Calculated properties

MgHf(SO₄)₃ in R3c | r²SCAN | density 3.31 g/cm³
Sr₂Zn₄Ga₃Ge in P-4m2 | r²SCAN | density 5.90 g/cm³
Sr₂Pt₃GaGe₄ in P-4m2 | r²SCAN | density 9.35 g/cm³
La₂Ag₃ZnIn₄ in P-4m2 | r²SCAN | density 7.74 g/cm³
Er₅Si₃C in P6₃/mcm | r²SCAN | density 8.11 g/cm³
Ba₂PdZn₃Sn₄ in P-4m2 | r²SCAN | density 6.90 g/cm³
Ba₂Ir₃PtSb₄ in P-4m2 | r²SCAN | density 10.9 g/cm³
InSe₂ in Cmcm | r²SCAN | density 6.11 g/cm³
Ce2Ru2Al in Cmce | r²SCAN | density 8.26 g/cm³
ordered HgTe₀.₂S₀.₈ in P3m1 | r2SCAN+rVV10 | density 7.66 g/cm³
La₃Cu₄P₄ in Immm | r²SCAN | density 6.57 g/cm³
Fe₃C in P6₃22 | r²SCAN | density 7.33 g/cm³ [observed: Fe3C (cementite, Pnma): density 7.662 g/cm³]
Ca₆In₂NSe in Fm-3m | r2SCAN+rVV10 | density 3.36 g/cm³
Ca₂Au₄SnGe₃ in P-4m2 | r²SCAN | density 9.35 g/cm³
La₃Cu₄Sb₄O₂ in I4/mmm | r²SCAN | density 7.27 g/cm³
Cu3Ni4NbO12 in Cm | r2SCAN+U | density 6.32 g/cm³
La₂Ni₄GeSb₃ in P-4m2 | r²SCAN | density 8.13 g/cm³
YVSn in P4/nmm | r²SCAN (remark: elastically unstable) | density 6.12 g/cm³
Y₅Ir₄Au in P4/mmm | r²SCAN | density 11.4 g/cm³
YbF3 in Pnma | r²SCAN | density 8.08 g/cm³ [observed: density 8.168 g/cm³ (orthorhombic YF3 type, X-ray density, X-ray diffraction)]
Sr2ZnRuO6 in I4/m | r²SCAN | density 5.95 g/cm³
Cu₅Cr₂O₂(PO₄)₄ in C2 | r2SCAN+U | density 4.35 g/cm³
Sr2NiTeO6 in I4/m | r2SCAN+U | density 6.12 g/cm³ [observed: Sr2NiTeO6 (monoclinic distorted perovskite, C2/m): density 6.15 g/cm³ (X-ray density, X-ray diffraction)]
Hf₃Mn₂Au in P4/mmm | r²SCAN | density 12.8 g/cm³
Zn2Ta2O7 in C2/c | r²SCAN (remark: elastically unstable) | density 6.76 g/cm³
AgBi₂F₁₁ in Ibam | r²SCAN | density 5.56 g/cm³
K2AgVSe4 in Fddd | r2SCAN+rVV10 | density 4.10 g/cm³
KLa(SO₄)₂·H₂O in P3₂21 | r²SCAN | density 3.25 g/cm³
AgRuVO6 in C2/c | r²SCAN | density 5.76 g/cm³
Ba₃Pt₈Sn in R3m | r²SCAN (remark: elastically unstable) | density 13.9 g/cm³
CuSbBO₅ in C2/c | r²SCAN | density 5.50 g/cm³
Ta₂Cr₃Mn in R-3m | r²SCAN | density 11.6 g/cm³